Computed values

- Ge2Si4C (Cm), substitutional cobalt impurity at the silicon site (CoSi) (site 1 of 8), 1 in 16: PBE N(E) within ~0.4 eV of EF 0.151 states/eV per atom